{"compound": "Ba2LaBiO6", "space_group": "#12", "method": "r²SCAN+rVV10, with faces that a learned potential relaxed and DFT didn't", "formation energy of a 5 nm particle, from slabs that a learned potential relaxed and DFT didn't [eV per atom]": -2.527}
{"compound": "K2SrNb2O7", "space_group": "#139", "system": "face: (0 0 1)", "method": "r²SCAN+rVV10, with faces that a learned potential relaxed and DFT didn't", "formation energy of a 5 nm particle, from slabs that a learned potential relaxed and DFT didn't [eV per atom]": -2.867}
{"compound": "La4Ir6O19", "space_group": "#197", "method": "r²SCAN, with faces that a learned potential relaxed and DFT didn't", "formation energy of a 5 nm particle, from slabs that a learned potential relaxed and DFT didn't [eV per atom]": -1.745}
{"compound": "Nb5Pd2", "space_group": "#69", "method": "r²SCAN+rVV10, with faces that a learned potential relaxed and DFT didn't", "formation energy of a 5 nm particle, from slabs that a learned potential relaxed and DFT didn't [eV per atom]": 0.133}
{"compound": "Hf15SnO32", "space_group": "P1", "method": "r²SCAN, with faces that a learned potential relaxed and DFT didn't", "formation energy of a 5 nm particle, from slabs that a learned potential relaxed and DFT didn't [eV per atom]": -3.518}
{"compound": "BiCuSe", "space_group": "Pnma", "method": "r²SCAN+rVV10, with faces that a learned potential relaxed and DFT didn't", "formation energy of a 5 nm particle, from slabs that a learned potential relaxed and DFT didn't [eV per atom]": -0.015}
{"compound": "Ho2Ni2In", "space_group": "#65", "method": "r²SCAN+rVV10, with faces that a learned potential relaxed and DFT didn't", "formation energy of a 5 nm particle, from slabs that a learned potential relaxed and DFT didn't [eV per atom]": -0.360}
{"compound": "CrB-type TiB", "method": "r²SCAN, with faces that a learned potential relaxed and DFT didn't", "formation energy of a 5 nm particle, from slabs that a learned potential relaxed and DFT didn't [eV per atom]": -0.626}